r²SCAN gives a (100)-oriented surface of ErIr2Si2 (erbium iridium silicide) (space group I4/mmm) (d_slab = 4.0 Å) (remark: doubtful) a mean density of states in a window of roughly ±0.2 eV centred on EF of 1.345 states/eV per atom.
PBEsol gives a (010)-oriented surface of Zr2Ti3Si4 (zirconium titanium silicide) (space group P2_1/c) (d_slab = 6.8 Å) a mean density of states in a window of roughly ±0.2 eV centred on EF of 0.929 states/eV per atom.
HSE06 predicts that a (001)-oriented surface of ZrTi2V2N5 (zirconium titanium vanadium nitride) (space group I4/mmm) (d_slab = 10.6 Å) has a mean density of states in a window of roughly ±0.2 eV centred on EF of 0.539 states/eV per atom.
PBEsol predicts that TaNbMo2 (space group P4/mmm) has a mean density of states in a window of roughly ±0.2 eV centred on EF of 0.591 states/eV per atom, a ⟨vF⟩ of 7.410 10⁵ m/s, a modulus of rigidity (Hill average) of 87.79 GPa, a VRH-averaged elastic modulus E of 234.7 GPa, an elastic constant C11 of 412.4 GPa and an elastic constant C12 of 153.8 GPa.